Calculated properties

Hf$_2$PTe in P6$_3$/mmc
functional: r²SCAN
states at the Fermi level: 0.34 per eV per atom

Y$_4$NiRh$_2$ in R$\bar{3}$m
functional: r²SCAN
states at the Fermi level: 0.47 per eV per atom

HfV2B4 in Immm
functional: r²SCAN
states at the Fermi level: 0.19 per eV per atom

Co$_2$PtSi$_2$ in P4/mbm
functional: r²SCAN
states at the Fermi level: 0.43 per eV per atom

Hf$_2$MnIr in P4/mmm
functional: r²SCAN
states at the Fermi level: 0.23 per eV per atom

Ti$_6$AgBi in Amm2
functional: r²SCAN
states at the Fermi level: 0.72 per eV per atom

BaCaMg10 in Pmmm
functional: r²SCAN
states at the Fermi level: 0.58 per eV per atom

YZrRh in P$\bar{6}$2m
functional: r²SCAN
states at the Fermi level: 1.02 per eV per atom

Fe$_3$Co$_2$Ir$_3$ in Pmmm
functional: r²SCAN
states at the Fermi level: 0.59 per eV per atom

InCr4Se8 in F-43m
functional: r²SCAN
states at the Fermi level: 0.61 per eV per atom

ScCuSi in P6$_3$mc
functional: r²SCAN
states at the Fermi level: 0.12 per eV per atom

W$_2$Ir$_2$PtB$_5$ in Imm2
functional: r²SCAN
states at the Fermi level: 0.33 per eV per atom

BaSrIr$_2$Si$_2$ in P4mm
functional: r2SCAN+rVV10
states at the Fermi level: 0.48 per eV per atom

ZrTi$_2$Ni$_2$Pd$_2$As$_4$ in Pm
functional: r²SCAN
states at the Fermi level: 0.14 per eV per atom

HfCrSi in P$\bar{6}$2m
functional: r²SCAN
states at the Fermi level: 0.33 per eV per atom

TiPd$_8$Sb$_2$ in C2/m
functional: r²SCAN
states at the Fermi level: 0.34 per eV per atom

Ag5In in C2/m
functional: r²SCAN
states at the Fermi level: 0.28 per eV per atom

La$_3$PdAg in P$\bar{1}$
functional: r²SCAN
states at the Fermi level: 0.85 per eV per atom

La5Zn2N2 in Ima2
functional: r2SCAN+rVV10
states at the Fermi level: 0.66 per eV per atom

Ag$_7$Al$_3$ in Pmm2
functional: r²SCAN
states at the Fermi level: 0.30 per eV per atom

Ti$_2$Se in Pnma
functional: r²SCAN
states at the Fermi level: 0.70 per eV per atom

Y$_3$Ag$_2$Al$_9$ in Immm
functional: r²SCAN
states at the Fermi level: 0.28 per eV per atom

Y2MgAu4Zn3 in P-4m2
functional: r²SCAN
states at the Fermi level: 0.45 per eV per atom

Y$_6$Mg$_5$Sn in Cmmm
functional: r²SCAN
states at the Fermi level: 0.88 per eV per atom